Computed values

crystal  space group  functional  result
RhMgSr  I4/mmm, no. 139  r2SCAN  V/N 24 A^3/atom
Gd2Co3Zn14  R-3m  r2SCAN  Gd 5d PDOS at E_F (states/eV/Gd atom) 0.83; Gd 4f PDOS at E_F (states/eV/Gd atom) 0.028; Co 3d PDOS at E_F (states/eV/Co atom) 0.93; Zn 3d PDOS at E_F (states/eV/Zn atom) 0.011
Ag₂Y₆N  P2₁/c, no. 14  r2SCAN  DOS at E_F 0.70 per eV per atom
ordered YIn₀.₅Al₀.₅  P4/mmm, no. 123  r2SCAN  hyperbolic spectral bandwidth Δ(ħω) 0.00 eV; mean ε2 over 800–2500 nm (interband only, no Drude term) 27
CuPt₃Sr₂Sb₄  P4̄m2, no. 115  r2SCAN  theoretical density 9.38 g/cm^3
GaRh₂Ta₂Sb  I4̄2d, no. 122  r2SCAN  rate of change of the band gap with pressure 0.0 meV/GPa; theoretical volume deformation potential of the band gap a_V 0.00 eV; theoretical direct band gap deformation potential ∂E_g,dir/∂ln V 0.00 eV; bulk modulus (K) 185 GPa
Ba₄La₄Cu₄O₁₈B₃  Pmm2, no. 25  r2SCAN+U  Ba 5d PDOS at E_F (states/eV/Ba atom) 0.001; La 5d PDOS at E_F (states/eV/La atom) 0.005; La 4f PDOS at E_F (states/eV/La atom) 0.004; Cu 3d PDOS at E_F (states/eV/Cu atom) 0.34; B 2p PDOS at E_F (states/eV/B atom) 0.00; O 2p PDOS at E_F (states/eV/O atom) 0.029
M′-TaSmO₄  -  r2SCAN  VB1–VB2 splitting 0.12 eV
CaLaMg2  Fm-3m  r2SCAN  bulk modulus B 31 GPa
AuCuCoLa₂  Cmcm, no. 63  r2SCAN  formation enthalpy -0.3 eV atom⁻¹
Ni₃Sb₂Se₂  C2/m, no. 12  r2SCAN  interband ε_2 at 3 eV 12; interband ε_2 at 5 eV 8.7
SrAu4Te  F-43m  r2SCAN  mean net atomic charge of Sr from Bader analysis 1.48 e; mean net atomic charge of Au from Bader analysis -0.27 e; mean net atomic charge of Te from Bader analysis -0.38 e